When a 2D form of TaMoSeTe3 is calculated with PBEsol (remark: doubtful), the work function φ is 5.10 eV.

When a 2D form of Cu3GeSe4 is calculated with LDA (remark: doubtful), the work function φ is 5.16 eV.

When a 2D form of NbMoS4 is calculated with LDA, the work function φ is 6.22 eV.

We ran PBEsol on a 2D form of HfSnS2Se2 (+1% in-plane uniaxial strain perpendicular to the shortest lattice vector) (remark: doubtful) and found that its work function φ is 5.91 eV.

When a sheet of ScNbSe6 (on the lattice of LuNbSe6) is calculated with PBEsol (remark: doubtful), the work function φ is 5.52 eV.

We ran PBEsol on a 2D form of Nb3Se4S2 and found that its work function φ is 5.06 eV.

We ran PBEsol on a 2D form of In2GaSe4 (remark: doubtful) and found that its work function φ is 4.16 eV.

When a 2D form of ZrTe2 (zirconium ditelluride) (uniaxial strain ε_xx = -0.5%, x ∥ shortest lattice vector) is calculated with MS2, the work function φ is 4.99 eV.

We ran HSE06 on a 2D form of Pt3SSe2Te3 (remark: doubtful: this k-mesh is coarse for a metal) and found that its work function φ is 5.04 eV.

When a 2D form of GaSbSe3 (+1% in-plane biaxial strain) is calculated with PBE, the work function φ is 4.13 eV.

We ran LDA on a 2D form of TaWMoS6 and found that its work function φ is 5.99 eV.

We ran PBEsol on a 2D form of ZrMoS4 (+0.5% in-plane biaxial strain) and found that its work function φ is 6.15 eV.

When a 2D form of TaMoS4 is calculated with r2SCAN, the work function φ is 6.11 eV.

We ran revPBE on a 2D form of HfZrNbSe6 (+1.5% in-plane biaxial strain) and found that its work function φ is 5.05 eV.

When a 2D form of Fe2SeTe is calculated with revPBE, the work function φ is 4.29 eV.

When a 2D form of PdTa2S3Se3 (uniaxial strain of +4.8% in the sheet plane, transverse to the shortest primitive vector, no Poisson relaxation) is calculated with PBE, the work function φ is 5.34 eV.

We ran PBEsol on a 2D form of SnCuO2 (uniaxially strained by +1.6% along a shortest lattice vector, transverse dimensions unchanged) (remark: doubtful) and found that its work function φ is 5.23 eV.

When a sheet of NbWS4 (on the lattice of NbWSe4) is calculated with PBEsol, the work function φ is 6.04 eV.

When a 2D form of SnSiS2Se2 is calculated with PBEsol (remark: doubtful), the work function φ is 5.88 eV.

When a 2D form of VCrCl6 is calculated with PBEsol, the work function φ is 5.79 eV.

When a 2D form of ZrSnS2Se2 (uniaxially strained by +2% along a shortest lattice vector, transverse dimensions unchanged) is calculated with PBE (remark: doubtful), the work function φ is 6.21 eV.

When a sheet of TaS2 (+1.6% biaxial strain in its plane) is calculated with PBE, the work function φ is 5.95 eV.

We ran PBE on a sheet of TaSnS4 (-1.2% biaxial strain in its plane) and found that its work function φ is 5.48 eV.

When a 2D form of MoReS4 is calculated with PBE, the work function φ is 4.47 eV.

When a sheet of HfWS2Se2 is calculated with WC, the work function φ is 5.09 eV.

When a 2D form of WMo2ReS8 (+2.4% in-plane biaxial strain) is calculated with PBE, the work function φ is 4.44 eV.

We ran rSCAN on a 2D form of NbSe2 (niobium diselenide) (uniaxial strain of +2.4% in the sheet plane, transverse to the shortest primitive vector, no Poisson relaxation) and found that its work function φ is 5.74 eV.

We ran WC on a 2D form of FePS3 (iron phosphorus trisulfide) and found that its work function φ is 4.87 eV.

We ran LDA on a 2D form of MoTe2 (molybdenum ditelluride) (-0.75% in-plane uniaxial strain perpendicular to the shortest lattice vector) and found that its work function φ is 4.71 eV.

When a 2D form of TaMoSe3Te (+2% in-plane biaxial strain) is calculated with PBEsol (remark: doubtful), the work function φ is 5.47 eV.

We ran rev-vdW-DF2 on a sheet of GeSb2Se4 (+2% uniaxial strain in its plane, at right angles to a shortest lattice vector) (remark: doubtful) and found that its work function φ is 5.10 eV.

We ran PBE on a 2D form of WPtS2Se2 and found that its work function φ is 5.04 eV.